Calculated properties

We ran HSE06 hybrid DFT on N interstitial in an electrode/dielectric/electrode stack of (001)-oriented monoclinic HfO2 between TiN(111) (d = 1.4 Å from the electrode's outermost plane, interface 1, 6.3×10¹³ cm^-2) (remark: one site in one model) and found that its number of Bader electrons that the electrode gains from the defect is -0.78 and its Bader charge of the N atom is -1.88 e.
We ran r2SCAN meta-GGA on interstitial H in a Ti3AlC(001)/a-HfO2/Ti3AlC(001) stack (d = 0.9 Å from the electrode's outermost plane, interface 1, 7.2×10¹³ cm^-2) (remark: one site in one model) and found that its number of Bader electrons that the electrode gains from the defect is -0.70, its length of the H atom's shortest bond, to Al is 1.79 Å and its Bader charge of the H atom is -0.82 e.
When interstitial H in a stack of monoclinic HfO2(010) between Mo(110) electrodes with 5.6 more O per nm² (in HfO2 (monoclinic), d = 4.1 Å from the outer electrode plane at interface 1, 9.4x10^13 cm^-2) is calculated with LAK (remark: one site in one model; the defect moves or rebonds away from this site), the number of Bader electrons that the electrode gains from the defect is -0.40 and the Bader charge of the H atom is -0.65 e.
When an O vacancy in a stack of amorphous HfO2 between W(110) electrodes (1.2 Å from the electrode's outer plane at interface 1, at a site bonded to 1 Hf + 3 W, 8.8×10¹³ per cm²) is calculated with LAK (remark: one site in one model), the number of Bader electrons that the electrode gains from the defect is 1.06.
When substitutional N_O in the TaN(001)-electrode/a-HfO2/TaN(001)-electrode stack (distance to the outermost electrode plane 8.2 Å, interface 1, in am-HfO2, coordination 3 Hf, sheet density 8.0×10¹³ cm⁻²) is calculated with LAK (remark: one site in one model), the number of Bader electrons that the electrode gains from the defect is -0.06 and the Bader charge of the N atom is -1.69 e.
When interstitial H in a stack of orthorhombic Hf0.5Zr0.5O2 between TiN(111) electrodes with 5.6 more O per nm² (d = 2.5 Å from the electrode's outermost plane, interface 1, 6.3×10¹³ cm^-2) is calculated with LAK (remark: one site in one model), the number of Bader electrons that the electrode gains from the defect is -0.39 and the Bader charge of the H atom is -0.58 e.
When F on O's site in a stack of amorphous Al2O3 between W(110) electrodes with 6.2 more O per nm² (distance to the outermost electrode plane 8.6 Å, interface 1, in am-Al2O3, coordination 3 Al, sheet density 8.8×10¹³ cm⁻²) is calculated with HSE06 hybrid DFT (remark: one site in one model; unstable Bader basins), the number of Bader electrons that the electrode gains from the defect is 0.47 and the Bader charge of the F atom is -0.93 e.
We ran LAK on an O vacancy in an Mo(110)/amorphous SiO2/Mo(110) stack with 1.8 more O per nm² (distance to the outermost electrode plane 3.6 Å, interface 1, in am-SiO2, coordination 2 Si, sheet density 8.9×10¹³ cm⁻²) (remark: one site in one model) and found that its number of Bader electrons that the electrode gains from the defect is 0.01.
We ran DFT (PBEsol) on substitutional La at the Al site in an amorphous Al2O3 stack between Mo(110) electrodes with 6.2 extra O/nm² (2.4 Å from the electrode's outermost atomic layer at interface 1, bonded to 5 O, 8.9×10¹³ cm⁻²) (remark: one site in one model) and found that its number of Bader electrons that the electrode gains from the defect is 0.03 and its Bader charge of the La atom is 1.90 e.
We ran HSE06 hybrid DFT on Si on Hf's site in a stack of amorphous HfO2 between Pt(111) electrodes (3.2 Å from the electrode's outer plane at interface 1, in the amorphous HfO2, at a site bonded to 6 O, 9.9×10¹³ per cm²) (remark: one site in one model; run without spin) and found that its number of Bader electrons that the electrode gains from the defect is -0.06 and its Bader charge of the Si atom is 3.29 e.
When interstitial H in a stack of orthorhombic Hf0.5Zr0.5O2 between W(001) electrodes with 6.0 more O per nm² (0.9 Å from the electrode's outer plane at interface 2, 7.5×10¹³ per cm²) is calculated with DFT (PBEsol) (remark: one site in one model), the number of Bader electrons that the electrode gains from the defect is -0.31 and the Bader charge of the H atom is -0.40 e.
When platinum-electrode stack, Pt(111)/a-Al2O3/Pt(111), with one oxygen vacancy (site coordinated to 2 Al and 1 Pt, 2.2 Å from the electrode's surface plane at interface 2, 9.9×10¹³ cm⁻²) is calculated with HSE06 hybrid DFT (remark: one site in one model; run without spin), the number of Bader electrons that the electrode gains from the defect is 1.11.